Calculated properties

When Co on Si's site in 4H-SiC [P63mc] (4H polytype, hexagonal (h) Si site, charge +1, no free-carrier scattering, averaged over directions) is calculated with HSE06 (partly with r2SCAN force constants) + T-matrix and Boltzmann transport (remark: the same calculation in r2SCAN missed its lab check on dopants that give free carriers; the defect's scattering is probably a little low; from a small supercell, whose images affect the defect strongly), the lattice contribution to the thermal conductivity at 300 K with 1 × 10¹⁷ defects per cm³ is 471 W/mK, the lattice thermal conductivity κL (300 K, 1e18 defects/cm³) is 463 W/mK, the phonon contribution to the thermal conductivity at 300 K with 1 × 10¹⁹ defects per cm³ is 407 W/mK, the lattice contribution to the thermal conductivity at 300 K with 1 × 10²⁰ defects per cm³ is 252 W/mK and the lattice part of the thermal conductivity at 300 K with 1 × 10²¹ defects per cm³ is 115 W/mK.